Computed values

crystal & space group & theory & result \\
\hline
Tl2PbIn2Cl6 & C2/m & r2SCAN + SOC & valence spin splitting 0.00 meV; valence spin splitting coefficient α 0.00 eV Å; conduction spin splitting 0.00 meV; conduction spin splitting coefficient α 0.00 eV Å \\
LiMgSbO4 & Imma & r2SCAN + SOC & valence spin splitting 0.00 meV; valence spin splitting coefficient α 0.00 eV Å; conduction spin splitting 0.00 meV; conduction spin splitting coefficient α 0.00 eV Å \\
rubidium bismuth bromide Rb3Bi2Br9 & No. 14 & r2SCAN + SOC & valence spin splitting 0.00 meV; valence spin splitting coefficient α 0.00 eV Å; conduction spin splitting 0.00 meV; conduction spin splitting coefficient α 0.00 eV Å \\
Fr3(B12H12)I & R-3m & r2SCAN + SOC & valence spin splitting 0.00 meV; valence spin splitting coefficient α 0.00 eV Å; conduction spin splitting 0.00 meV; conduction spin splitting coefficient α 0.00 eV Å \\
K3SiF7 & P4/mbm & r2SCAN + SOC & valence spin splitting 0.00 meV; valence spin splitting coefficient α 0.00 eV Å; conduction spin splitting 0.00 meV; conduction spin splitting coefficient α 0.00 eV Å \\
cesium rubidium sulfide CsRbS2 & No. 62 & r2SCAN + SOC & valence spin splitting 0.00 meV; valence spin splitting coefficient α 0.00 eV Å; conduction spin splitting 0.00 meV; conduction spin splitting coefficient α 0.00 eV Å \\
β-cesium lead iodide dibromide & - & r2SCAN + SOC & valence spin splitting 0.00 meV; valence spin splitting coefficient α 0.00 eV Å; conduction spin splitting 0.00 meV; conduction spin splitting coefficient α 0.00 eV Å \\
IIrO6Sr & No. 149 & r2SCAN + SOC & valence spin splitting 660 meV; conduction spin splitting 29 meV; conduction spin splitting coefficient α 0.25 eV Å \\